First-principles data

At the r2SCAN level, zircon-type bismuth vanadate (biaxially strained by +2.4% in the (001) plane, cell otherwise fixed) shows a theoretical smallest direct gap of 3.109 eV.
According to PBEsol, gallium vanadate (#65) has an electron effective mass of 0.72 electron masses.